An In atom (bonded to 6 O; 3.99 Å from the defect) at an O vacancy (charge 0; the missing O was bonded to 2 In and 2 Zn; nearest metals In at 1.4 Å, Zn at 1.8 Å, In at 2.4 Å, Zn at 2.8 Å and In at 3.8 Å) in am-InGaZnO4 was studied in r²SCAN (remark: such values missed their lab check, which had only other elements; a learned potential made the glass), where its indium-115 quadrupolar coupling C_Q equals -174 MHz and its η_Q equals 0.89.

the aqueous cleavage of the Si-O bond of Si(OH)F2-OSiH3 (a cluster model of SiO2) by F⁻ (3 further explicit waters, etchant at 1 mol/L, associative path) was studied in ωB97M-V/SMD//B3LYP-D4 (remark: this method missed its lab check; no saddle was found, so a constrained structure stands in for it), where its relative Gibbs energy of TS1 (Si-F formation, 25 °C, separated reactants taken as zero) equals 31.3 kJ/mol.

Within r²SCAN-D4//ωB97X-D3(BJ), gaseous AuF2 (name: gold difluoride) (remark: not checked against measurements; includes a large, rough spin-orbit shift) is found to have an electron affinity E(optimized neutral) − E(optimized anion) of 3.85 eV.

The Va_O–Si_Hf center in monoclinic HfO2 (P21/c) (charge +1, spin 1/2, on the O site with 3 Hf at a mean 2.08 Å, about C1 symmetry, nucleus: Hf with 7 O at 2.02 to 2.36 Å, 3.46 Å from the atom with the most spin) was studied in HSE06 (remark: hardly checked against measurements for such a metal; this charge is never the stable one; the orbital term is left out, and may be large; the isotropic part lacks core polarization), where its isotropic hyperfine coupling constant of ¹⁷⁷Hf equals 11.2 MHz and its ¹⁷⁷Hf dipolar HFC A_dip (A∥ = A_iso + 2A_dip) equals 0.30 MHz.